Calculated properties

At the r²SCAN level, NbNi₃Ga₂ (space group P4/mmm, #123) shows an imaginary part of the interband dielectric function at 0.5 eV of 49, an imaginary part of the interband dielectric function at 0.75 eV of 26, an imaginary part of the interband dielectric function at 1 eV of 18, an imaginary part of the interband dielectric function at 1.25 eV of 17, an imaginary part of the interband dielectric function at 1.5 eV of 15 and an imaginary part of the interband dielectric function at 2 eV of 11.
According to r²SCAN, MgNiPt₂ (space group P4/mmm, #123) has a magnetic moment of 0.30 μ_B/atom.
At the r²SCAN level, NiRhPtZn (space group I-4m2, #119) shows an avg. Bader vol. (Ni) of 10.3 Å3, an avg. Bader vol. (Rh) of 15.1 Å3, an avg. Bader vol. (Pt) of 17.6 Å3 and an avg. Bader vol. (Zn) of 10.0 Å3.
According to r²SCAN, NaZnHf₂F₁₁ (space group C2/m, #12) has an E_form of -3.66 eV atom⁻¹.
At the r²SCAN level, CuSnIrS₄ (space group Imma, #74) shows an energy offset between the first and second valence bands of 0.11 eV.
At the r²SCAN level, CaNiGe (space group I4₁md, #109) shows a real part of the dielectric function at 633 nm of -5.3 and an imaginary dielectric function ε2(633 nm) of 12.
According to r²SCAN, CsLiZrS3 (space group Cmcm) has a principal component of the electric field gradient at the cesium site of 9.98 ×10²¹ V/m², an asymmetry parameter η of the Cs EFG tensor of 0.30, an abs(CQ) for Cs of 0.828 MHz, a position of the highest-frequency peak in the cesium NQR spectrum of 0.176 MHz, a principal component of the electric field gradient at the lithium site of -0.029 ×10²¹ V/m² and an asymmetry parameter η of the Li EFG tensor of 0.75.
At the r²SCAN level, NaLaRhH₅ (space group P4/nmm, #129) shows an average electron effective mass of 1.40 m0.
According to r²SCAN, Ti₆IrHg (space group Pm-3, #200) has a magnetic moment of 0.00 μ_B/atom.
At the r²SCAN level, Hf₃SiO₈ (space group P-43m, #215) shows a principal component of the electric field gradient at the hafnium site of -41.9 ×10²¹ V/m², an asymmetry parameter η of the Hf EFG tensor of 0.00, an abs(CQ) for Hf of 3415 MHz, a position of the highest-frequency peak in the hafnium NQR spectrum of 732 MHz and a principal component of the electric field gradient at the silicon site of 0.00 ×10²¹ V/m².
At the r²SCAN level, the 99Ru Mössbauer effect in ScZrRuRh (space group P4mm, #99) shows an isomeric shift of ruthenium referred to Ru metal of -0.06 mm/s, a ruthenium nuclear quadrupole coupling e²Qq of 0.11 mm/s, a principal component of the electric field gradient at the ruthenium site of 1.43 ×10²¹ V/m² and an asymmetry parameter η of the Ru EFG tensor of 0.00.
According to r2SCAN+rVV10, K₄NpPu₃S₈ (space group R-3m, #166) has an effective valence band density of states (300 K) of 5e+19 cm^-3, a splitting between the top valence band and the next same-spin band of 0.04 eV and an energy distance to the opposite-spin VBM of 2.01 eV.
According to r2SCAN shifted to the HSE06 gap, BaMn2FeH8 (space group P-3) has a real part of the refractive index at 589 nm with the electric field perpendicular to c of 2.44 and a refractive index along the c axis at 589 nm of 2.28.
According to r2SCAN+rVV10 shifted to the HSE06 gap, SrZrBr6 (space group C2/m) has an energy at which direct absorption first reaches 1 per micrometre of 3.86 eV, a calculated absorption edge offset above Eg of 0.20 eV, an energy at which direct absorption first reaches 10 per micrometre of 4.02 eV, an α at 589 nm (direct transitions only) of 0.00 per μm and an ideal solar cell efficiency for a 0.5 μm thick absorber with direct absorption only of 0.2 %.
According to r2SCAN+rVV10, Cs₂Ce₂MgSe₆ (space group C2/m, #12) has a principal component of the electric field gradient at the magnesium site of -0.124 ×10²¹ V/m², an asymmetry parameter η of the Mg EFG tensor of 0.69, an abs(CQ) for Mg of 0.597 MHz and a position of the highest-frequency peak in the magnesium NQR spectrum of 0.166 MHz.
According to r2SCAN + spin-orbit coupling, Li₃NbS₄ (space group I-43m, #217) has a hole-band spin splitting of 3 meV and a conduction-band spin splitting of 0.00 meV.
According to r2SCAN+rVV10, Ca₃Au₂Bi₂ (space group Cmmm, #65) has a distance between nearest gold atoms of 2.76 Å, a dNN(Au–Bi) of 2.96 Å, a dNN(Ca–Au) of 3.05 Å and a dNN(Ca–Bi) of 3.45 Å.
At the r2SCAN+rVV10 level, BaCa₃Pt (space group I4mm, #107) shows an unscreened Drude plasma energy of 1.40 eV, an energy of the lowest-lying plasmon of 4.82 eV, an extent of the optically clear region above the plasmon energy of 0.00 eV, a −ε1/ε2 at 633 nm of 0.90, a solar absorptance of an opaque sample of 40 % and a visible light transmittance of a 10 nm film of 50 %.
According to HSE, Na₄SeO₅ (space group P-1, #2) has a calculated smallest valence-to-conduction band separation at the same k-point of 3.44 eV and a bandgap calculated with spin–orbit coupling (SOC) of 3.39 eV.
According to r²SCAN, MgMnGa₂ (space group P4/mmm, #123) has an asymmetry parameter η of the Ga EFG tensor of 0.00, an abs(CQ) for Ga of 19.2 MHz and a position of the highest-frequency peak in the gallium NQR spectrum of 9.59 MHz.
At the r2SCAN+rVV10 level, Ag2ICl (space group I-42d) shows a number of electrons in occupied 4d states per Ag atom of 9.9, a mean energy of the filled silver 4d states measured from the valence band edge of -2.61 eV, a number of electrons in occupied 5p states per I atom of 5.5, a mean energy of the filled iodine 5p states measured from the valence band edge of -2.44 eV, a number of electrons in occupied 3p states per Cl atom of 5.6 and a mean energy of the filled chlorine 3p states measured from the valence band edge of -3.59 eV.
At the r²SCAN level, NiCuAu (space group C2/m, #12) shows a magnetic moment of 0.00 μ_B/atom.
According to r2SCAN+rVV10, AgCu₂GaTe₄ (space group I-42m, #121) has an elastic shear modulus of 9.8 GPa, an elastic modulus (E) of 27.7 GPa, a Poisson's ratio (μ) of 0.42, a mass density of 6.25 g cm⁻³, a hydrostatic bulk modulus of 57.4 GPa and a universal anisotropy index (5G_V/GR + KV/KR − 6) of 2.5.
According to r²SCAN, Ba₁₂Rh₂Ag₅ (space group C2/m, #12) has a number of electrons in occupied 5p states per Ba atom of 6.0, a DOS-weighted average of E − EF over occupied Ba 5p states of -14.43 eV, a number of electrons in occupied 4d states per Rh atom of 9.1, a DOS-weighted average of E − EF over occupied Rh 4d states of -1.91 eV, a number of electrons in occupied 4d states per Ag atom of 9.9 and a DOS-weighted average of E − EF over occupied Ag 4d states of -5.05 eV.
At the r2SCAN+rVV10 level, ordered Hf₀.₅Zr₀.₅Se₃ (space group Pm, #6) shows an average electron effective mass of 0.39 m0.
At the r2SCAN+U shifted to the HSE06 gap level, NbV₂O₆ (space group P1, #1) shows a static index of refraction (electronic only) of 2.35, an ion-clamped dielectric constant of 5.51, a real part of the complex refractive index at 589 nm of 2.54, a birefringence Δn at long wavelengths of 0.197, a birefringence Δn at 589 nm of 0.365 and an energy at which direct absorption first reaches 1 per micrometre of 2.44 eV.
At the r2SCAN+rVV10 level, C10H8I2N2O2Pb (space group C2/c) shows a volume of 13.6 Å³ per atom.
According to r2SCAN shifted to the HSE06 gap, Cs₂H₂P₂O₇ (space group C2/c, #15) has a RI at 589 nm (vibration direction 11° from a) of 1.55, a n (λ = 589 nm, E at 11° to c) of 1.57 and a real part of the refractive index for E ∥ b at 589 nm of 1.58.
At the r2SCAN+U level, K5Np2F12 (space group P-1) shows a Np 6d contribution to N(EF) in states per eV per Np atom of 0.042, a Np 5f contribution to N(EF) in states per eV per Np atom of 4.06 and a F 2p contribution to N(EF) in states per eV per F atom of 0.042.
According to r²SCAN, LaYMg₂ (space group P4/mmm, #123) has a C11 of 84.9 GPa, a C12 of -2.1 GPa, a C13 of 31.3 GPa, a C33 of 50.4 GPa, a C44 of 37.8 GPa and a C66 of 8.2 GPa.
According to r²SCAN, iron triantimonide skutterudite has a Fe 3d contribution to N(EF) in states per eV per Fe atom of 0.41, a Sb 5s contribution to N(EF) in states per eV per Sb atom of 0.005 and a Sb 5p contribution to N(EF) in states per eV per Sb atom of 0.069.
At the r2SCAN+U level, CsVO(PO₄) (space group P2₁2₁2₁, #19) shows a ratio of bulk modulus to shear modulus of 2.01, a longitudinal sound velocity of 3.67 km s⁻¹, a transverse sound velocity of 2.01 km s⁻¹, a mean sound velocity vm of 2.24 km s⁻¹, a characteristic Debye temperature Θ of 257 K and a minimal lattice thermal conductivity (k_min) of 0.64 W m-1 K-1.